With r2SCAN+rVV10, we obtain for the cesium zirconium fluoride CsZr3F13 [R-3m, rhombohedral] a ρ_calc of 3.72 g/cc, an energy relative to competing phases of 47 meV/atom and a cohesive energy (E_coh) of 5.74 eV per atom.
With r2SCAN+rVV10, we obtain for the gold iridium telluride Au2Ir2Te5 [P-3m1, trigonal] (spin-unpolarized) a ρ_calc of 11.21 g/cc, a cohesive energy (E_coh) of 4.02 eV per atom and a N(EF) of 0.486 per eV per atom.
Calculations on AgLaSb2O5 [Pca21, orthorhombic] with r2SCAN+rVV10 yield a ρ_calc of 7.23 g/cc, an energy relative to competing phases of 79 meV/atom and a cohesive energy (E_coh) of 4.99 eV per atom.
With r2SCAN, we obtain for Ga7Ge2 [C2/m] a ρ_calc of 5.65 g/cc, a cohesive energy (E_coh) of 3.01 eV per atom and a N(EF) of 0.153 per eV per atom.
With r2SCAN, we obtain for CaCuSb [P63/mmc] a ρ_calc of 5.34 g/cc, an energy relative to competing phases of -59 meV/atom, a cohesive energy (E_coh) of 3.63 eV per atom and a N(EF) of 0.02 per eV per atom.
Calculations on La2PtO5 [P21/c] with r2SCAN yield a ρ_calc of 7.93 g/cc and a cohesive energy (E_coh) of 6.07 eV per atom.
Calculations on the molybdenum telluride Mo3Te5 [Cm, monoclinic] with r2SCAN+rVV10 yield a ρ_calc of 7.46 g/cc, an energy relative to competing phases of 43 meV/atom, a cohesive energy (E_coh) of 4.07 eV per atom and a N(EF) of 0.26 per eV per atom.
With r2SCAN+rVV10, we obtain for BiB3O6 [C2, monoclinic] a ρ_calc of 5.18 g/cc, an energy relative to competing phases of 37 meV/atom and a cohesive energy (E_coh) of 6.19 eV per atom. Experimentally, it has a density of 4.9 g/cm³.
Calculations on Cs4Cu5ZnHf2F24 [C2/m] with r2SCAN+U yield a ρ_calc of 4.74 g/cc and an energy relative to competing phases of 5 meV/atom.
With r2SCAN+rVV10, we obtain for the molybdenum cobalt palladium phosphide MoCoPd3P5 [P21/m, monoclinic] a ρ_calc of 7.37 g/cc, an energy relative to competing phases of 97 meV/atom, a cohesive energy (E_coh) of 4.67 eV per atom and a N(EF) of 0.20 per eV per atom.
Calculations on the yttrium cobalt germanide YCoGe2 [Cmcm, orthorhombic] with r2SCAN yield a ρ_calc of 6.95 g/cc, an energy relative to competing phases of 7 meV/atom, a cohesive energy (E_coh) of 4.76 eV per atom and a N(EF) of 0.43 per eV per atom.
Calculations on TiMo4Ga2 [P2/c] with r2SCAN yield a ρ_calc of 8.80 g/cc, an energy relative to competing phases of 57 meV/atom, a cohesive energy (E_coh) of 4.92 eV per atom and a N(EF) of 0.43 per eV per atom.
Calculations on the aluminum zirconium sulfide Al2ZrS5 [Cm, monoclinic] with r2SCAN+rVV10 yield a ρ_calc of 2.95 g/cc, an energy relative to competing phases of 52 meV/atom and a cohesive energy (E_coh) of 5.02 eV per atom.
With r2SCAN+rVV10, we obtain for TiFeAsSe2 [C2/m, monoclinic] a ρ_calc of 5.96 g/cc, an energy relative to competing phases of 160 meV/atom, a cohesive energy (E_coh) of 4.34 eV per atom and a N(EF) of 0.53 per eV per atom.
Calculations on Re3B [R-3c] with r2SCAN yield a ρ_calc of 18.44 g/cc, an energy relative to competing phases of 236 meV/atom, a cohesive energy (E_coh) of 7.19 eV per atom and a N(EF) of 0.56 per eV per atom. As measured, Re3B (Cmcm) has a density of 19.66 g/cm³ (X-ray density).
With r2SCAN, we obtain for the cobalt rhodium silicide Co3RhSi2 [P-3m1, trigonal] a ρ_calc of 8.15 g/cc, an energy relative to competing phases of 59 meV/atom, a cohesive energy (E_coh) of 5.22 eV per atom and a N(EF) of 0.29 per eV per atom.